First-principles data

RPBE+D3 gives a sheet of Sn3GeS4Se4 (remark: doubtful: the cell and its end members may not have kept one structure) a mixing enthalpy ΔH$_{mix}$ with respect to SnSSe and GeSSe in the same 2D structure of 12.82 meV/atom.